Task: estimate the r2SCAN meta-GGA result for Be_Zr in t-ZrO₂.
Answer: r_min(Be–O), charge state q = +2 1.62 Å and displacement of Be from the lattice site in charge state +2 0.68 Å